Simulation summary

Task: estimate the r²SCAN result for LaNi₅H₇ in P6₃mc, no. 186.
Answer: main component Vzz of the EFG tensor at La 1.52 ×10²¹ V/m², ηQ(La) 0.00, magnitude of the La quadrupole coupling constant 7.58 MHz and highest nuclear quadrupole resonance frequency of lanthanum 1.62 MHz

Q: What does r²SCAN give for La8Co3Ag2 in P2/m?
A: The main component Vzz of the EFG tensor at Ag is 6.01 ×10²¹ V/m² and the ηQ(Ag) is 0.40.

Task: estimate the r²SCAN result for BaAuF₆ in C2/m, no. 12.
Answer: main component Vzz of the EFG tensor at Ba -19.0 ×10²¹ V/m², ηQ(Ba) 0.49, magnitude of the Ba quadrupole coupling constant 109 MHz and highest nuclear quadrupole resonance frequency of barium 56.5 MHz

Q: What does r²SCAN give for MnZn₆Ga in Amm2, no. 38?
A: The main component Vzz of the EFG tensor at Mn is -0.77 ×10²¹ V/m², the ηQ(Mn) is 0.17, the magnitude of the Mn quadrupole coupling constant is 6.14 MHz, the highest nuclear quadrupole resonance frequency of manganese is 1.83 MHz, the main component Vzz of the EFG tensor at Ga is 3.01 ×10²¹ V/m² and the ηQ(Ga) is 0.30.